DFT results

Crystal  Functional  Remark  Result
Ti diffusion along the Σ3 (112)[1-10] symmetric tilt grain boundary in fcc Rh  RPBE  the same calculation in r2SCAN missed its lab check  energy of the substitutional Ti above the most stable state of Ti there 0.00 eV; energy of the pair of substitutional Ti and a vacancy on Rh sites above the most stable state of Ti there 1.34 eV; energy of the Ti interstitial or interstitialcy above the most stable state of Ti there 2.20 eV
Ti diffusion along the Σ5 (001) twist GB in fcc Ir  PBEsol  the same calculation in r2SCAN missed its lab check  energy of the substitutional Ti above the most stable state of Ti there 0.00 eV; energy of the pair of substitutional Ti and a vacancy on Ir sites above the most stable state of Ti there 1.46 eV; energy of the Ti interstitial or interstitialcy above the most stable state of Ti there 2.64 eV
Ti diffusion along the Σ7 (21-30)[0001] symmetric tilt grain boundary in hcp Ru  r²SCAN  this method missed its lab check  energy of the substitutional Ti above the most stable state of Ti there 0.00 eV; energy of the pair of substitutional Ti and a vacancy on Ru sites above the most stable state of Ti there 1.39 eV; energy of the Ti interstitial or interstitialcy above the most stable state of Ti there 1.14 eV
Ti diffusion along the Σ19 (331)[1-10] symmetric tilt grain boundary in fcc Al  r²SCAN  this method missed its lab check  energy of the substitutional Ti above the most stable state of Ti there 0.00 eV; energy of the pair of substitutional Ti and a vacancy on Al sites above the most stable state of Ti there 0.51 eV; energy of the Ti interstitial or interstitialcy above the most stable state of Ti there 0.43 eV